At the r2SCAN+rVV10 level, CsGdS2 [R-3m] shows a field gradient Vzz (Cs) of -17.2 ×10²¹ V/m², a field gradient's asymmetry (Cs) of 0.00, a quadrupole coupling size (Cs) of 1.42 MHz, a highest NQR line (Cs) of 0.305 MHz, a field gradient Vzz (Gd) of 5.50 ×10²¹ V/m² and a field gradient's asymmetry (Gd) of 0.01. At the DFT-r2SCAN level, tetragonal Mn1 Rh6 V1 [No. 123] shows a field gradient Vzz (V) of -0.40 ×10²¹ V/m², a field gradient's asymmetry (V) of 0.00, a quadrupole coupling size (V) of 0.501 MHz, a highest NQR line (V) of 0.107 MHz, a field gradient Vzz (Mn) of 0.13 ×10²¹ V/m² and a field gradient's asymmetry (Mn) of 0.00. At the DFT-r2SCAN level, orthorhombic As1 Eu1 Na1 S4 [No. 40] shows a field gradient Vzz (Na) of -0.96 ×10²¹ V/m², a field gradient's asymmetry (Na) of 0.09, a quadrupole coupling size (Na) of 2.42 MHz, a highest NQR line (Na) of 1.21 MHz, a field gradient Vzz (Eu) of -11.6 ×10²¹ V/m² and a field gradient's asymmetry (Eu) of 0.16. At the r2SCAN+U level, triclinic Co2 F2 Mg1 O8 P2 [No. 2] shows a field gradient Vzz (F) of 8.42 ×10²¹ V/m² and a field gradient's asymmetry (F) of 0.83. According to r2SCAN+rVV10, monoclinic Cs2 Hf1 La2 S6 [No. 12] has a field gradient Vzz (Cs) of -12.1 ×10²¹ V/m², a field gradient's asymmetry (Cs) of 0.17, a quadrupole coupling size (Cs) of 1.00 MHz, a highest NQR line (Cs) of 0.214 MHz, a field gradient Vzz (La) of 7.77 ×10²¹ V/m² and a field gradient's asymmetry (La) of 0.03. At the DFT-r2SCAN level, orthorhombic La1 Ni1 [No. 63] shows a field gradient Vzz (La) of -2.88 ×10²¹ V/m², a field gradient's asymmetry (La) of 0.54, a quadrupole coupling size (La) of 14.3 MHz, a highest NQR line (La) of 2.98 MHz, a field gradient Vzz (Ni) of 3.84 ×10²¹ V/m² and a field gradient's asymmetry (Ni) of 0.12. According to DFT-r2SCAN, tetragonal Cd1 Ce2 N2 Te2 [No. 137] has a field gradient Vzz (Te) of -18.8 ×10²¹ V/m² and a field gradient's asymmetry (Te) of 0.36. According to DFT-r2SCAN, orthorhombic Ba2 Ca1 Cu4 O8 [No. 65] has a field gradient Vzz (Ba) of 8.75 ×10²¹ V/m², a field gradient's asymmetry (Ba) of 0.54, a quadrupole coupling size (Ba) of 49.9 MHz, a highest NQR line (Ba) of 26.2 MHz, a field gradient Vzz (Ca) of -1.70 ×10²¹ V/m² and a field gradient's asymmetry (Ca) of 0.10.